Computed values

When a two-dimensional crystal of In2Ga4Te3Se3 (#8) (2-layer stack) is calculated with DFT (LDA), the calculated smallest direct gap is 1.278 eV.